TiNb2C2 (space group R-3m)
functional: r²SCAN
volume: 12.5 Å³ per atom

CaPb₂Sb₂ (space group R-3m, #166)
functional: r²SCAN+rVV10
energy of formation: -0.50 eV per atom

KMnO₄ (space group P2₁/c, #14)
functional: HSE06
calculated band gap: 3.23 eV

Cu2Al2Te3S (space group C2), (001) surface
functional: r²SCAN
surface energy: 0.43 J/m²

Li₂Pd(11-20) surface (space group P6/mmm, #191)
functional: r²SCAN
work function: 3.07 eV

BaZn(CO₃)₂ (space group R-3, #148)
functional: r²SCAN+rVV10
net moment: 0.00 μB per atom

Ba₃Si₂As₄ (space group C2/c, #15)
functional: DD-r²SCANH with spin-orbit coupling
calculated band gap: 1.54 eV

Ca₃Sn (space group Pm-3m, #221)
functional: r²SCAN
net moment: 0.00 μB per atom

CuNi₂Te₄ (space group Fd-3m, #227)
functional: r²SCAN
density: 7.28 g/cm³
energy above competing phases: 7 meV/atom
cohesive energy: 3.37 eV/atom
states at Fermi level: 0.51 per eV per atom

Ga₂SnGeSe₆ (space group Fdd2, #43)
functional: r²SCAN+rVV10
density: 4.92 g/cm³
energy above competing phases: 45 meV/atom
cohesive energy: 3.47 eV/atom

Ni₆O₇ (space group P-1, #2)
functional: HSE06
largest atomic moment: 1.69 μB
magnetisation: 0.00 T
lead of parallel spins over the best other order: -59 meV per magnetic atom

BaB₄S₇(010) surface (space group Pmn2₁, #31)
functional: r²SCAN
surface energy: 0.40 J/m²